Calculated properties

CH$_2$OH* dissociation to HCHO* + H* at the (0001) surface of ruthenium | optB88-vdW//rev-vdW-DF2 (remark: not checked against measurements) | reaction energy (each species adsorbed separately) -0.48 eV